compound & space group & case & experimental value & method & remark & result \\
\hline
zinc aluminate spinel & - & vanadium-for-Al substitution, sublattice concentration 1/8 & - & HSE06 & - & calculated widest band gap in the vicinity of the Fermi level 3.194 eV; calculated occupied-unoccupied gap 3.194 eV; M$_{tot}$ per cell 2 Bohr magnetons; largest on-site spin moment 1.647 Bohr magnetons \\
monoclinic OsSbTe(100) surface & P2$_1$/c & 12.1 Å thick & - & r2SCAN & - & surface energy per unit area 1.11 J/m² \\
rhombohedral ordered Mg$_{0.5}$Cd$_{0.5}$S(11-20) surface & R3m & 4.1 Å thick & - & r2SCAN & - & ionisation energy 6.55 eV \\
hexagonal NiCoGe(10-10) surface & P-62m & 17.1 Å thick & - & HSE06 & - & calculated energy band gap 0.00 eV \\
InGa3Se3S & - & neutral Se vacancy (next to 3 Ga) in a sheet, 48-atom cell & - & r2SCAN+D3(BJ) & doubtful & E$_{vac}$ − E$_{CBM}$ 4.44 eV \\
monoclinic Pd$_3$RhHf$_4$ & Pm & Ni-for-Pd substitution (site 2 of 3), sublattice concentration 1/12 & - & PET-OMat-S (machine-learned potential) & - & energy of substitution 0.44 eV \\
orthorhombic CaSeO$_4$ (calcium selenate) & Cmce & - & CaSeO4 (phase not stated): formation enthalpy = -265.25 kcal/mol, or -1.9171 eV/atom (298 K) & HSE06 & - & formation enthalpy -1.70 eV atom⁻¹ \\
NaAg2AsO4 & I-42m & (100) surface, 4.9 Å film & - & HSE06 & - & calculated energy band gap 2.48 eV \\
MgY2Sn9 & P4/mmm & Lu substituting for Y, 1 in 4 & - & PBEsol & - & average DOS within approximately ±0.4 eV of the Fermi level 0.468 states/eV per atom \\
hexagonal NiCl$_2$ (nickel dichloride) & P6$_3$mc & 2D sheet, 3-layer slab & - & r2SCAN+rVV10 & - & energy of cleavage 0.25 J/m² \\
GaP & P42/mnm & (001) surface, 7.7 Å film & - & HSE06 & - & mean nearest-neighbour (NN) spacing 2.311 Å; film thickness t from the outermost nuclear positions 6.145 Å; minimum interatomic distance 2.294 Å \\
tetragonal Rh$_3$MnHf$_4$(110) surface & P4/mmm & 11.4 Å thick & - & PBEsol & - & mean nearest-neighbour (NN) spacing 2.660 Å; film thickness t from the outermost nuclear positions 9.296 Å; minimum interatomic distance 2.499 Å \\
CaSn2Te3 & P-3m1 & (10-10) surface, 15.4 Å film & - & HSE06 & - & calculated minimum direct band gap 1.137 eV \\
tetragonal NiRhCaSi$_2$(100) surface & I-4m2 & 5.9 Å thick & - & r2SCAN & - & mean nearest-neighbour (NN) spacing 2.444 Å; film thickness t from the outermost nuclear positions 4.188 Å; minimum interatomic distance 2.259 Å \\
monoclinic ordered WS$_{1.5}$Se$_{0.5}$ & Pc & - & - & HSE06+D3 & - & average volume per atom 18.6 Å^3/atom \\
HfZrTa2Se8 & Cm & I substituting for Se (site 6 of 8), 1 in 16 & - & r2SCAN+rVV10 & - & energy of substitution 0.25 eV \\
tetragonal Zn$_4$LaMg$_2$ & I4/mmm & - & - & r2SCAN & doubtful & average DOS within approximately ±0.2 eV of the Fermi level 0.373 states/eV per atom \\
orthorhombic ordered Hg$_{0.4}$Zn$_{0.6}$S$_{0.4}$Te$_{0.6}$ & Imm2 & - & - & PET-OMat-S+D3(BJ) (machine-learned potential) & - & formation enthalpy -0.36 eV atom⁻¹ \\
orthorhombic CoCrP(010) surface & Pnma & 5.2 Å thick & - & PBEsol & - & WF 4.75 eV \\
orthorhombic Te$_2$Br (ditellurium bromide) & Pnma & I-for-Br substitution (site 2 of 2), sublattice concentration 1/16 & - & LDA & doubtful: it includes the strain energy of another functional's geometry & energy of substitution 0.26 eV \\
YSc2Ag3S6 & P31m & - & - & r2SCAN & - & m$_h$* (harmonic average over directions) 0.795 mₑ; G$_{Hill}$ 22.33 GPa; E$_{VRH}$ 60.52 GPa; E$_{mix}$ (ref. YAgS$_2$ and ScAgS$_2$, both P3m1) 4.409 meV per atom; Poisson's ratio ν$_H$ in the Hill approximation 0.355; longitudinal sound speed in the polycrystalline material 4.727 km s⁻¹ \\
orthorhombic PtCoFe$_2$B$_2$ & Fmm2 & neutral vacant B site, periodic cell with 36 atoms & - & HSEsol & - & average DOS within approximately ±0.4 eV of the Fermi level 0.279 states/eV per atom; electron spin polarization in an energy window around E$_F$ -38.61 %; M$_{tot}$ per cell 43.65 Bohr magnetons; largest on-site spin moment 3.062 Bohr magnetons \\
orthorhombic ordered W$_{0.25}$Mo$_{0.75}$STe & Pmm2 & neutral antisite Mo on the Te sublattice (next to 3 Mo), 24-atom supercell, referenced to the pure elements & - & MACE-MPA-0 (machine-learned potential) & doubtful: it includes the strain energy of another functional's geometry & formation enthalpy 3.22 eV \\
trigonal ordered Ba$_{0.5}$Ca$_{0.5}$AuAs(11-20) surface & P-3m1 & 4.5 Å thick & - & MS1 & - & ionisation energy 3.59 eV \\